When a V(Ti) center in anatase TiO2 (charge 0, spin 1, about C1 symmetry, nucleus: Ti with 6 O at 1.77 to 2.47 Å, 3.36 Å from the atom with the most spin) is calculated with HSE06 (remark: the state is in doubt), the A_iso(⁴⁷Ti) is 0.02 MHz, the anisotropic HFCC b(⁴⁷Ti) in A∥ = A_iso + 2b is -0.44 MHz, the e²qQ/h of ⁴⁷Ti is 53.1 MHz, the nuclear quadrupole coupling asymmetry η is 0.28, the ∫(ρ↑ − ρ↓) dV over the atom's Voronoi cell is 0.004 electrons and the atomic p spin population ρp (PAW sphere) is 0.002 electrons.